Calculated properties

Calculations on a Zn atom (neighbours O at 1.81, 1.86 and 2.03 Å; nearest metal Zn at 2.76 Å; 4.17 Å from the defect) at an O vacancy (charge +1; the missing O was bonded to 4 Zn; nearest metals Zn at 1.8 Å, Zn at 1.9 Å, Zn at 2.0 Å, Zn at 2.4 Å and Zn at 3.1 Å) in a-Ga-Zn-O (cation ratio Ga:Zn = 1:5) with r²SCAN (remark: not checked against measurements; a learned potential made the glass; the isotropic part lacks core polarization; this form is never the stable one in HSE06) yield a ⁶⁷Zn Fermi contact coupling constant of 23.6 MHz, a principal value of A(⁶⁷Zn) with the smallest magnitude of 23.1 MHz, a principal value of A(⁶⁷Zn) with the second-largest magnitude of 23.4 MHz and a largest-magnitude principal value of the ⁶⁷Zn hyperfine tensor of 24.3 MHz.

With ωB97X-D3(BJ), we obtain for gaseous AlH(HCOO)(CH3) a μ of 1.58 D.

Calculations on gaseous TaF5(PMe3) (name: pentafluoro(trimethylphosphine)tantalum) with ωB97M-V//ωB97X-D3(BJ) yield a root-mean-square (RMS) radius of the orbital from which the electron is removed in vertical ionization of 2.0 Å.

Calculations on CH3NCCH on the (10-11) surface of ruthenium with RPBE//rev-vdW-DF2 (remark: the same calculation in rev-vdW-DF2 missed its lab check) yield a formation energy relative to CH4(g), NH3(g) and H2(g) of 3.55 eV.

Calculations on the reaction SiH3(g) + H* → SiH4(g) (abstraction by a radical) at a surface Ge atom on H-terminated Ge(111) (1.25 nm² cell) with r2SCAN+rVV10 (remark: this method missed its lab check on barriers; its electronic state is in doubt; no saddle was found; the barrier from the intact adsorbed state is unknown) yield an effective energy barrier including the desorption step (largest climb from any state to any later state) of 0.15 eV.

Calculations on the reaction O-TaCl4* + H2O → O-TaCl3(OH)* + HCl (co-reactant's ligand exchange; following O-H* + TaCl5 → O-TaCl4* + HCl; the grafted Ta is bonded to one O and one OH of the surface) on amorphous InGaZnO4 with 6.9 OH per nm² (1.16 nm² cell) with rev-vdW-DF2//r2SCAN+rVV10 (remark: not checked against measurements; one patch of a glass that a learned potential made; other bonds change too) yield a precursor-state adsorption energy before reaction (negative = bound) of -0.95 eV.

Calculations on a single gas-phase pair of neutral Pd and Te atoms (lowest electronic state found, relative to the separate atoms) with scalar-relativistic ωB97M-V (remark: not checked against measurements) yield an energy relative to the separated atoms at R = 0.8 Å of 664.4 eV, an energy relative to the separated atoms at R = 0.9 Å of 418.3 eV, an energy relative to the separated atoms at R = 1 Å of 269.8 eV, an energy relative to the separated atoms at R = 1.1 Å of 174.2 eV, an energy relative to the separated atoms at R = 1.2 Å of 111.3 eV and an energy relative to the separated atoms at R = 1.3 Å of 70.98 eV.

Calculations on an O atom (bonded to 2 In, 1 Ga and 1 Zn at 1.91 to 2.39 Å) in amorphous mixed oxide of indium, gallium and zinc in the atomic proportions 2:2:1 (defect-free, quenched sample 1) with HSE06 on r2SCAN geometries (remark: such values missed their lab check; a learned potential made the glass) yield a ¹⁷O quadrupole coupling constant (C_Q) of -1.84 MHz.